optB86b-vdW gives the AbBcA BaCcB configuration of double-layer In₂S₃ (α-In₂Se₃ structure type, outer cations tetrahedral, inner cations octahedral) (at +4% biaxial strain, sites lettered from the bottom, anions in capitals) (remark: not checked against measurements) an interlayer spacing between the facing atomic planes of 2.787 Å, an electrostatic potential step (vacuum above minus below) of -9.2 mV, an interlayer shear mode of rigid layers of 17.8 cm-1, an interlayer breathing mode of rigid layers of 27.0 cm-1 and a mean electrostatic potential at the upper layer's atoms minus the lower's of -8.6 mV.

rev-vdW-DF2 gives a bilayer of ZrSSe (Se-Zr-S from the bottom) on ZrSe2 in AbC AcB stacking (sites lettered from the bottom, anions in capitals, strained to a common lattice) (remark: not checked against measurements; sensitive to the choice of valence shells) an interlayer spacing between the facing atomic planes of 3.060 Å.

rev-vdW-DF2 predicts that a bilayer of α-In2Se3-type Al2Te3 (fourfold side down) in AbBcA BcCaB stacking (sites lettered from the bottom, anions in capitals) (remark: not checked against measurements; rough, as the gap is nearly or fully closed; sensitive to the choice of valence shells) has an interlayer spacing between the facing atomic planes of 3.388 Å.